Calculated properties

With B3LYP-D4/C-PCM with 12 explicit outer waters, we obtain for the water-solvated [MnCl3(H2O)3] complex (spin quintet, in an octahedral ligand field) a mean length of the Mn–Cl bonds of 2.313 angstrom, an average Mn–Ow bond distance of 2.181 angstrom, a number of hydrogen bonds accepted from the solute by outer-shell water molecules of 6 and a number of solute–outer water hydrogen bonds with the solute as acceptor of 3.